{"formula": "low quartz (SiO2)", "case": "Ge–C complex (Ge_Si–C_Si), ground-state configuration in each charge state", "xc": "DD-r²SCAN", "remark": "not checked against measurements", "relaxation volume at charge +1, Fermi level at the top of the valence band [Å^3]": -13.8, "relaxation volume ΔV_rel of the +1 charge state, Fermi energy at the conduction band edge [Å^3]": 6.8}
{"formula": "monoclinic HfO2", "case": "Sn–Si complex (Sn_Hf–Si_Hf), ground-state configuration in each charge state", "xc": "DD-r²SCAN", "remark": "not checked against measurements", "Ω_rel at q = 0 [Å^3]": 2.5, "rate of change of formation energy with (001) in-plane biaxial tensile strain at charge 0 [meV/%]": 208, "∂E_form/∂ε for [100] uniaxial loading with free lateral relaxation, tensile strain positive, charge 0 [meV/%]": 42}